DFT results

crystal, symmetry, functional, result
SrAu6In2Al2, "C2/m, #12", r²SCAN, states at the Fermi level per eV per atom of its element (Sr 4d) 0.35; states at the Fermi level per eV per atom of its element (Au 5d) 0.080; states at the Fermi level per eV per atom of its element (In 5s) 0.073; states at the Fermi level per eV per atom of its element (In 5p) 0.48; states at the Fermi level per eV per atom of its element (Al 3p) 0.37
Mo3CrRh4, "I4/mmm, #139", r²SCAN, states at the Fermi level per eV per atom of its element (Mo 4d) 0.59; states at the Fermi level per eV per atom of its element (Cr 3d) 0.58; states at the Fermi level per eV per atom of its element (Rh 4d) 0.33
Ti7Rh4Ir2B8, "Pm, #6", r²SCAN, states at the Fermi level per eV per atom of its element (Ti 3d) 0.59; states at the Fermi level per eV per atom of its element (Rh 4d) 0.43; states at the Fermi level per eV per atom of its element (Ir 5d) 0.42; states at the Fermi level per eV per atom of its element (B 2p) 0.078
BaLaPt4Ge4, "Pm, #6", r²SCAN, states at the Fermi level per eV per atom of its element (Ba 5d) 0.51; states at the Fermi level per eV per atom of its element (La 5d) 0.61; states at the Fermi level per eV per atom of its element (La 4f) 0.078; states at the Fermi level per eV per atom of its element (Pt 5d) 0.32; states at the Fermi level per eV per atom of its element (Ge 4s) 0.050; states at the Fermi level per eV per atom of its element (Ge 4p) 0.45
Sr3Ni2Zn2As4, "P-3m1, #164", r²SCAN, states at the Fermi level per eV per atom of its element (Sr 4d) 0.17; states at the Fermi level per eV per atom of its element (Ni 3d) 1.34; states at the Fermi level per eV per atom of its element (Zn 3d) 0.003; states at the Fermi level per eV per atom of its element (As 4s) 0.009; states at the Fermi level per eV per atom of its element (As 4p) 0.31
VIrAl2, P4/mmm, r²SCAN, states at the Fermi level per eV per atom of its element (V 3d) 1.67; states at the Fermi level per eV per atom of its element (Ir 5d) 0.27; states at the Fermi level per eV per atom of its element (Al 3p) 0.18
Ta6IrSb, "Pm-3, #200", r²SCAN, states at the Fermi level per eV per atom of its element (Ta 5d) 0.79; states at the Fermi level per eV per atom of its element (Ir 5d) 0.42; states at the Fermi level per eV per atom of its element (Sb 5s) 0.014; states at the Fermi level per eV per atom of its element (Sb 5p) 0.13
Hf4AuInN2, "P-6m2, #187", r²SCAN, states at the Fermi level per eV per atom of its element (Hf 5d) 0.45; states at the Fermi level per eV per atom of its element (Au 5d) 0.10; states at the Fermi level per eV per atom of its element (In 5s) 0.015; states at the Fermi level per eV per atom of its element (In 5p) 0.13; states at the Fermi level per eV per atom of its element (N 2p) 0.059
Pd3Zn, "P63/mmc, #194", r²SCAN, states at the Fermi level per eV per atom of its element (Pd 4d) 1.30; states at the Fermi level per eV per atom of its element (Zn 3d) 0.012
Yb3Ge8, P-1, r²SCAN, states at the Fermi level per eV per atom of its element (Yb 5d) 0.30; states at the Fermi level per eV per atom of its element (Yb 4f) 1.38; states at the Fermi level per eV per atom of its element (Ge 4s) 0.024; states at the Fermi level per eV per atom of its element (Ge 4p) 0.22
TiV14Cr, "Cmmm, #65", r²SCAN, states at the Fermi level per eV per atom of its element (Ti 3d) 0.96; states at the Fermi level per eV per atom of its element (V 3d) 1.23; states at the Fermi level per eV per atom of its element (Cr 3d) 0.76
Ba2TiAs2, "Ibam, #72", r2SCAN+rVV10, states at the Fermi level per eV per atom of its element (Ba 5d) 0.61; states at the Fermi level per eV per atom of its element (Ti 3d) 1.29; states at the Fermi level per eV per atom of its element (As 4s) 0.003; states at the Fermi level per eV per atom of its element (As 4p) 0.092